First-principles data

Compound, Symmetry, observed, Method, E_form [eV/atom]
kesterite Ag2ZnGeS4, I-4, "Ag2ZnGeS4 (phase not stated): formation enthalpy -0.5816 eV/atom (298.15 K, from equilibrium with GeS, Ge and ZnS, extrapolated from about 500 K, EMF of galvanic cells)", r²SCAN, -0.50
Sr3CdIn2, P4/mmm, -, r²SCAN+D4, -0.46
Y3LiCu2, P4/mmm, -, optB88-vdW, -0.17
Sn3Ge8Pb, "P3m1, no. 156", -, MACE-MPA-0 (machine-learned potential), 0.08
SrCu4Ag, "R3m, no. 160", -, MACE-MPA-0 (machine-learned potential), 0.03
LuMg5Pd3Zn3, "Imm2, no. 44", -, SOGGA, -0.39
KAg2YCl6, "R-3, no. 148", -, r²SCAN, -1.77
LiIn3Mn4Sn4, "I4mm, no. 107", -, HSE06, -0.07